[r2SCAN molecular dynamics] H-Si(100)(2×1) with one Si-H bond on each dimer atom, one impact of a neutral 5 eV H atom, impinging along the normal, aimed 0.1 Å from the highest Si, with the line 0.58 Å from an H atom 1.4 Å over the top and 0.10 Å from an Si atom in the top level, surface at 0 K, depths below the host's highest atom (above it negative) (remark: one trajectory, not a mean): projectile depth at 0.3 fs = -4.16 Å, projectile depth at 2.3 fs = -3.53 Å, projectile depth at 4.4 fs = -2.90 Å, projectile depth at 6.4 fs = -2.27 Å, projectile depth at 8.7 fs = -1.59 Å, projectile depth at 11.5 fs = -1.05 Å
[r2SCAN] zinc-blende ZnSe (F-43m), interstitial H next to interstitial H, charge 0, D2d symmetry, local vibrational mode: the 3rd highest of 3, mainly a rattling of the whole H2 molecule: mode kinetic energy fraction on one of the two defect H atoms = 0.49, fraction of the mode's kinetic energy on the other of the two defect H atoms = 0.49, angle of the mode eigenvector to a ⟨100⟩ axis at the second of the defect's two hydrogen atoms = 2 °
[r2SCAN on r2SCAN+rVV10 geometries] clean InAs(110) surface, Cl atom (in ClMoO2; bonded to Mo) of the adsorbed product of the step MoO2Cl2 → MoO2Cl* + Cl*, adsorbed at an areal density of 0.64/nm² (remark: the product may have lower forms; less sure, as electrons probably drifted into a level that the hole pulls down): Bader charge on core-ionised Cl, counting the hole's positive charge = 0.11 e, ΔN_Bader of the adsorbate (core-hole state minus ground state, overestimates charge transfer) = 0.55
[binary-encounter-Bethe (BEB) theory on G0W0 levels//ωB97X-D3(BJ)] gaseous Mg(SiH3)2, name: bis(silyl)magnesium (remark: this method missed its lab check): maximum total electron ionization cross section σ_max = 13.6 Å²
[HSE06] monoclinic HfO2 (P21/c), Si on Hf's site next to Y on Hf's site, charge 0, spin 1/2, about C1 symmetry, nucleus: O with 1 Si at 1.74 Å, 1 Hf at 2.24 Å and 1 Y at 2.77 Å, 2.13 Å from the atom with the most spin (remark: a lower, rearranged state exists): smallest-magnitude principal value of the ¹⁷O hyperfine tensor = 6.91 MHz, ¹⁷O principal hyperfine coupling constant (middle by magnitude) = 7.31 MHz, largest-magnitude principal value of the ¹⁷O hyperfine tensor = -220 MHz, core spin-polarisation contribution to A_iso(¹⁷O) = 64.7 MHz
[r2SCAN+rVV10] Ge(001)-(2×1):Cl, reaction GeH4(g) + Cl* → GeH3* + HCl(g) (exchange with a surface group; the two bonds swap partners) at a surface Sn atom next to Ge, 2.56 nm² surface cell: ZPE contribution to the surface reaction barrier Ea, referenced to the adsorbed reactant = -0.09 eV, ΔZPE of the transition state relative to the separated reactants = -0.05 eV, zero-point vibrational energy (ZPVE) correction to the adsorption energy of the reactant before it reacts = 0.04 eV, zero-point energy correction to the reaction energy from the separated reactants to the separated products = -0.02 eV
[r2SCAN] InP (indium phosphide) (F-43m, #216), Si_P at the In core of the 30° Shockley partial dislocation, Burgers vector 1/6⟨112⟩, line along ⟨110⟩, glide plane (111), core structure: glide set, with its core atoms paired along the line, one defect per 16.7 Å of line (remark: not checked against measurements; includes the potential of a charged line, which depends on the cell): (+1/-1) transition level above the bulk valence band maximum for the defect at the dislocation core = 0.81 eV
[optB86b-vdW] a 4-layer stack of GaSe in AbbA BccB CbbC BccB stacking, sites lettered from the bottom, anions in capitals (remark: not checked against measurements; sensitive to the choice of valence shells): binding energy per interface between layers = 18.63 meV/Å²
[r2SCAN on HSE06 geometries] monoclinic zirconia, Sc-on-Zr substitution, charge +1, spin 1, about C1 symmetry, nucleus: Sc with 7 O at 2.10 to 2.22 Å, part of the defect, 2.16 Å from the atom with the most spin (remark: transition-metal guests' couplings missed their lab check; a lower, rearranged state exists): a_iso(⁴⁵Sc) = -13.9 MHz, (A∥ − a_iso)/2 for the ⁴⁵Sc nucleus = 0.46 MHz
[DD-PBE0 on HSE06 geometries] InGaZnO4 (P2/m), Rh on Ga's site, Ga and Zn ordered in rows, charge -1, spin 1/2, about Cs symmetry: total spin population on the Ga atoms = 0.00 electrons, total spin population on the In atoms = 0.00 electrons, total spin population on the O atoms = 0.16 electrons, total spin population on the Rh atoms = 0.81 electrons, total spin population on the Zn atoms = 0.03 electrons
[r2SCAN+rVV10//rev-vdW-DF2] SiH2I2* dissociation into SiH2I* and I* on Si-terminated Mo3Si(110) with 8.9 preadsorbed Cl atoms per nm², surface cell area 1.35 nm² (remark: the same calculation in rev-vdW-DF2 missed its lab check on clean surfaces' barriers; the layer rearranges into a higher form than its reference, and a lower one may exist; it binds differently on the clean surface): transition-state energy relative to that on the clean surface, both referenced to the gas phase = 4.59 eV
[HSE06] rutile tin dioxide (P4_2/mnm, #136), Mn hopping between interstitial positions, path: the lowest for long-range travel along one line, charge +2 (remark: not checked against measurements): activation barrier for hopping = 0.16 eV, volume of migration, defined as +∂Em/∂p = 0.5 Å^3
[rev-vdW-DF2//r2SCAN+rVV10] α-cristobalite SiO2(101) with 4.9 single silanols per nm², reaction O-H* + SiH3(NsBu2) → O-SiH2(NsBu2)* + H2 (first ligand exchange; NsBu2 = di-sec-butylamido), 1.63 nm² cell (remark: r2SCAN+rVV10 missed its lab check on barriers): activation energy from the adsorbed state = 1.42 eV, TS energy relative to isolated reactants = 0.73 eV, reverse barrier height measured from the adsorbed product state = 2.25 eV, largest energy rise from any state to any later state along the reaction coordinate, including product desorption = 1.42 eV
[RPBE//rev-vdW-DF2] Al(CH3CH(CH2)CH3)I adsorbed on Al-terminated D023-ZrAl3(110) (remark: the same calculation in rev-vdW-DF2 missed its lab check): formation energy referenced to solid Al and gas-phase CH4, HI and H2 = 1.47 eV
[harmonic transition-state theory on RPBE//rev-vdW-DF2] reaction Ni(Me-amd)2* → Ni(CH3NC(CH3)NCH2)(Me-amd)* + H* on Al/Ni-terminated NiAl(110) precovered with 7.3 CH3 per nm², 1.64 nm² cell, Me-amd: N,N'-dimethylacetamidinate (remark: the barrier may be far too high, as the path may not begin at the reactant's lowest pose; the surface itself rearranges; the layer rearranges into a higher form than its reference, and a lower one may exist; may be too fast, as any rise to the separated fragments isn't counted): log₁₀ of the reaction probability per gas-surface collision at 300 °C, without blocking by the layer = -50.5
[HSE06] arsenic vacancy with an added sulfur atom near the interface of Al2O3 deposited on cation-terminated In0.5Ga0.5As(001), In0.5Ga0.5As side, 2.0 Å from interface 1, i.e. the upper (001) face of In0.5Ga0.5As with cation termination meeting Al2O3 (remark: one site in one model): net spin moment of the cell at charge -1 = 0.00 μ_B, shortest interatomic distance from the S atom to a bonded neighbour, Ga, charge state -1 = 2.387 Å, q_IAO(S), charge state -1 = -0.26 e
[r2SCAN ΔSCF on r2SCAN+rVV10 geometries] clean AlN(10-10) surface, surface Al atom (bonded to 3 N, and to N of the adsorbate; level with the adsorbate-free surface's top heavy atom) beside intact adsorbed SiH3(NiPr2), adsorbed at an areal density of 1.08/nm² (remark: its lab check passed, but had no case like this; at best metastable, as a reacted form is lower): Al 2p3/2 binding energy shift relative to the substrate peak = 0.54 eV, Al 2p3/2 initial-state shift vs. the substrate line = 0.51 eV, final-state component of the Al 2p3/2 CLS (referenced to the substrate line) = 0.03 eV
[r2SCAN] amorphous ternary oxide containing gallium and zinc in a mole ratio of 1 to 1, Zn atom (with a share of the trapped electrons; neighbours O at 1.92, 2.05 and 2.29 Å; nearest metal Ga at 2.33 Å; 4.18 Å from the defect) at interstitial H (charge -1; as a hydroxyl; nearest metals Zn at 2.4 Å, Zn at 2.4 Å, Zn at 2.5 Å, Zn at 2.6 Å and Ga at 2.7 Å) (remark: such values missed their lab check; a learned potential made the glass; metals trap two of the electrons; includes a lasting rearrangement of the glass): zinc-67 quadrupolar coupling C_Q = -29.2 MHz, quadrupolar asymmetry = 0.81
[r2SCAN+rVV10] unpassivated clean GaN(10-10) surface, reaction Si2H6(g) → SiH3* + SiH3* (dissociative adsorption; SiH3 goes to the Ga atom and SiH3 to the N atom) at two bonded surface atoms (bare Ga and bare N), 1.32 nm² surface cell (remark: not checked against measurements): ΔE_rxn from the separated reactants to the product = -2.86 eV
[r2SCAN] GaAs (gallium arsenide), Ni hopping between interstitial positions, path: the lowest for long-range travel, charge 0 (remark: this method missed its lab check): volume of migration, defined as +∂Em/∂p = -2.0 Å^3, rate of change of the diffusion barrier with equibiaxial tensile strain in the (001) plane, lowest value over orientations = 6 meV/%, strain derivative of the migration barrier for biaxial strain in the (001) plane (tensile positive), maximum over orientations = 19 meV/%, lowest (signed) strain coefficient of the migration energy among orientations, under uniaxial tension along [110] = -5 meV/%, max. dE_m/dε over orientations (uniaxial stress ∥ [110], tensile ε > 0) = 19 meV/%
[r2SCAN+rVV10 on rev-vdW-DF2 geometries] bare La2O3(0001) in its hexagonal polymorph, ordered monolayer of the sulfonic acid C4H10O3S (R-SO3H → RSO3* + H*, R = butyl, H* on a surface anion) (remark: not checked against measurements; a small difference, which magnifies errors; at one density or more, includes a rearrangement of the surface): ΔE per added molecule (2.99 → 3.74 molecules/nm², ΔE < 0 favorable) = -3.1 eV, ΔE per added molecule (3.74 → 4.99 molecules/nm², ΔE < 0 favorable) = -1.1 eV
[r2SCAN + one-dimensional multiphonon theory with HSE06 coupling] ordered Hf0.5Zr0.5O2 (Pc, #7), Ta–H complex (Ta_Hf–H_i), spin-polarized, total moment 1 μB at charge state -1 and 0 μB at charge state -2, not the lowest-energy structure but a metastable one at charge state -1 (remark: such values missed their lab check badly, and real capture can be far faster): direct non-radiative multiphonon capture cross-section for electrons at room temperature, defect initially in charge state -1 = 8.4e-17 cm²
[r2SCAN on r2SCAN+rVV10 geometries] a-As2Se3, one N2 molecule, at the bottleneck in one periodic cell, closest contact 2.96 Å between N of the gas and As of the glass, opening centred 2.17 Å from the nearest atom of the undisturbed structure (remark: not checked against measurements; a learned potential made the glass; one of the path's saddles is unconfirmed, so the barrier may be too low; a lower path may be missing; the top is approximate, as no saddle converged): permeation barrier (highest point on the lowest-barrier path through the glass, relative to the free gas) = 1.22 eV, activation energy for diffusion, from the most stable site to the top of the easiest path through the glass = 1.02 eV
[r2SCAN+rVV10 on rescaled r2SCAN geometries] AuAl2 (purple plague) (Fm-3m, #225), Ar interstitial, a further low-energy defect structure, host Al dislodged to an off-lattice position by Ar taking its site, 4 Au and 7 Al around the Ar atom, which lies 0.39 Å from the closest ideal Al site (remark: not checked against measurements): ΔE without ZPE vs. the lowest-energy r2SCAN site (Ar next to 8 Al and 6 Au) = 0.13 eV
[HSE06 on r2SCAN geometries] amorphous ternary oxide containing gallium and zinc in a mole ratio of 2 to 1, O atom (of a hydroxyl; neighbours Ga at 1.89 Å (which has 4 O), Zn at 2.07 Å (4 O); H at 0.968 Å; 0.97 Å from the defect) at interstitial H (charge -1; as a hydroxyl; nearest metals Ga at 2.4 Å, Zn at 2.6 Å, Zn at 2.7 Å, Zn at 3.1 Å and Ga at 3.2 Å) (remark: such values missed their lab check; a learned potential made the glass; metals trap two of the electrons): C_Q (e²qQ/h) of ¹⁷O = -6.99 MHz, quadrupolar asymmetry = 0.75
[r2SCAN] amorphous multicomponent oxide with In, Ga and Zn cations in a mole ratio of 2:1:2, O atom (bonded to 1 In and 3 Zn; 2.88 Å from the defect) at interstitial H (charge +1; as a hydroxyl; nearest metals Zn at 2.5 Å, Ga at 2.5 Å, Zn at 2.5 Å, In at 2.7 Å and In at 2.7 Å) (remark: such values missed their lab check; a learned potential made the glass; includes a lasting rearrangement of the glass): C_Q (e²qQ/h) of ¹⁷O = -2.30 MHz, quadrupolar asymmetry = 0.27
[ωB97X-D3(BJ)] gas-phase abstraction Ti(N(CH3)2)2Cl2 + H → Ti(CH3NCH2)(N(CH3)2)Cl2 + H2: Hirshfeld stockholder charge on the first product's titanium atom = 0.38 e, new H-H bond length (product 2) = 0.76 Å, Mayer bond order of the newly formed hydrogen–hydrogen bond in the second product = 1.00
[r2SCAN-D4/SMD//B3LYP-D4] aqueous cleavage of the Si-N bond of Si(SiH3)3-NHSiH3 (a cluster model of silicon-rich nitride) by HF with H3O⁺, 3 extra explicit H2O, [preassociated etchant] = 1 M, associative mechanism (remark: this method missed its lab check; ωB97M-V's Si-N barriers are far below those from measured etch rates): Gibbs free energy barrier at 25 °C (largest rise from the reactants or any preceding minimum) = 25.5 kJ/mol, common logarithm of the transition-state theory (TST) rate per bond per second with 1 molar pre-associated etchant at 25 °C = 8.3
[r2SCAN] amorphous multicomponent oxide with In, Ga and Zn cations in a mole ratio of 1:4:1, O atom (neighbours Ga at 1.85 Å (which has 4 O), Ga at 1.87 Å (4 O), In at 2.28 Å (6 O); 2.49 Å from the defect) at an O vacancy (charge 0; the missing O was bonded to 2 Ga and 1 Zn; nearest metals Ga at 1.6 Å, Zn at 1.7 Å, Ga at 2.2 Å, Ga at 2.6 Å and In at 3.3 Å) (remark: such values missed their lab check; a learned potential made the glass; the sign means little, as η is near 1): C_Q (e²qQ/h) of ¹⁷O = 3.83 MHz, quadrupolar asymmetry = 0.91
[r2SCAN molecular dynamics] GaP (gallium phosphide) (F-43m, #216), P knock-on, 144-atom simulation box at 0 K, 4 bonded Ga neighbours, knock-on along [0.32 -0.48 1] at 26° to the direction towards one of them, Ga atom 2.1 Å forward along the recoil axis and 1.0 Å off it: peak kinetic energy of the most energetic secondary recoil for a primary recoil of 6.91 eV = 2.3 eV, peak kinetic energy of the most energetic secondary recoil for a primary recoil of 11.9 eV = 4.0 eV, peak kinetic energy of the most energetic secondary recoil for a primary recoil of 14.3 eV = 4.7 eV, peak kinetic energy of the most energetic secondary recoil for a primary recoil of 17.2 eV = 5.5 eV, peak kinetic energy of the most energetic secondary recoil for a primary recoil of 20.6 eV = 6.5 eV, peak kinetic energy of the most energetic secondary recoil for a primary recoil of 24.8 eV = 7.5 eV
[ωB97X-D3(BJ)] the gas-phase protolysis Ni(CH2CHCH2)Cp + CH3C(O)OH → Ni(CH2CHCH2)(CH3C(O)O) + CpH: entropy of activation at 298 K and 1 bar (singlet pathway, from separated reactants) = -175.4 J/(mol K), ΔZPE‡ (singlet, relative to separated reactants) = -11.5 kJ/mol
[r2SCAN] amorphous ternary oxide containing indium and gallium in a mole ratio of 2 to 1, O atom (bonded to 2 In and 1 Ga; 3.67 Å from the defect) at interstitial H (charge +1; as a hydroxyl; nearest metals In at 2.6 Å, Ga at 2.6 Å, In at 2.7 Å, In at 2.8 Å and In at 3.5 Å) (remark: not checked against measurements; a learned potential made the glass; without the cell's charged background, about 0.2 eV higher per unit of positive charge; with the core hole its sign may differ): initial-state chemical shift of the O 1s binding energy from its mean in the defect-free film = -0.27 eV, initial-state ΔBE(O 1s) vs. the same atom without the defect = -0.01 eV